TaI5 + AlCl3 → AlCl3I + TaI4 reaction with all species adsorbed on Al-terminated Al3Ta(110) | harmonic transition-state theory on r2SCAN+rVV10//rev-vdW-DF2 (remark: the same calculation in rev-vdW-DF2 missed its lab check on barriers; close to its periodic image, so may depend on the cell's size; further bonds break past the saddle) | log10(k_f/s⁻¹) at 200 °C, per site at unit coverages: 4.7 | log10(k_f/s⁻¹) at 300 °C, per site at unit coverages: 6.0 | log10(k_f/s⁻¹) at 400 °C, per site at unit coverages: 6.9 | 300 °C reverse rate constant per site at unit coverages, log10(k/s⁻¹): 4.0
elementary step CH3CH(CH)NC(CH3)NCH(CH)CH3* + O* → CH3CH(C)NC(CH3)NCH(CH)CH3* + OH* on Co(0001) | harmonic transition-state theory on r2SCAN+rVV10//rev-vdW-DF2 (remark: the same calculation in rev-vdW-DF2 missed its lab check on barriers; its magnetic state may differ from rev-vdW-DF2's) | log10(k_f/s⁻¹) at 200 °C, per site at unit coverages: -2.9 | log10(k_f/s⁻¹) at 300 °C, per site at unit coverages: 0.0 | log10(k_f/s⁻¹) at 400 °C, per site at unit coverages: 2.0 | 300 °C reverse rate constant per site at unit coverages, log10(k/s⁻¹): 5.1